Simulation summary

crystal	theory	remark	ΔE_seg (reference: same defect in bulk TiN, negative = segregation favored) [eV]
diffusion of the pair of substitutional Al and a vacancy on Ti sites along the Σ3 (112)[1-10] symmetric tilt grain boundary in rock-salt TiN	r2SCAN meta-GGA	not checked against measurements	-0.56